DFT results

When the (110) surface of Zr3ZnIn2 in P4/mmm (6.5 Å film) is calculated with LDA, the electronic DOS in a window of about ±0.2 eV centered on the Fermi energy is 1.113 states/eV per atom.

We ran r²SCAN on C2 Sb2 Ti3 V1 (11-20) in P3m1, No. 156 (4.8 Å slab) and found that its electronic DOS in a window of about ±0.2 eV centered on the Fermi energy is 0.537 states/eV per atom.

When P1 Sc3 Te1 (010) in P2_1/m, No. 11 (3.9 Å slab) is calculated with LDA, the electronic DOS in a window of about ±0.2 eV centered on the Fermi energy is 1.019 states/eV per atom.

We ran HSE06 on Al4 Cr2 Zr1 in I4/mmm, No. 139 and found that its electronic DOS in a window of about ±0.2 eV centered on the Fermi energy is 0.361 states/eV per atom.

When Na2TcI6 in R-3 is calculated with HSE06 (remark: doubtful: the cells may be in different spin or electronic states, so their differences needn't come from the stated change), the electronic DOS in a window of about ±0.2 eV centered on the Fermi energy is 1.041 states/eV per atom.

We ran HSE06 on Fe4 Ge1 (110) in I4/m, No. 87 (13.1 Å slab) and found that its electronic DOS in a window of about ±0.2 eV centered on the Fermi energy is 0.376 states/eV per atom, its degree of spin polarisation around EF is -26.16 % and its largest atomic spin magnetic moment is 3.125 μB.

We ran MS0 on a (001) film of Sr3Rh4Zn2 (about 8 Å thick (on the ordered crystal's own axes)) and found that its electronic DOS in a window of about ±0.2 eV centered on the Fermi energy is 0.956 states/eV per atom.

We ran PBEsol on a (110)-oriented film of Au2 Cu1 Ta1 (ca. 8 Å thick, outermost gold exchanged for lithium) and found that its electronic DOS in a window of about ±0.2 eV centered on the Fermi energy is 0.756 states/eV per atom.

We ran HSE06 on Cu1 Pt2 (001) in Pnma, No. 62 (12.2 Å slab) and found that its electronic DOS in a window of about ±0.2 eV centered on the Fermi energy is 0.540 states/eV per atom.

When Sc2 Se1 Te1 (11-20) in P-6m2, No. 187 (3.9 Å slab) is calculated with WC, the electronic DOS in a window of about ±0.2 eV centered on the Fermi energy is 0.885 states/eV per atom.

We ran HSE06 on Ir1 Nb5 Rh4 (110) in P4/mmm, No. 123 (4.0 Å slab) (remark: doubtful) and found that its electronic DOS in a window of about ±0.2 eV centered on the Fermi energy is 0.767 states/eV per atom.

We ran r2SCAN-L on Au1 Ca3 Pt2 in Cmmm, No. 65 and found that its electronic DOS in a window of about ±0.2 eV centered on the Fermi energy is 0.299 states/eV per atom.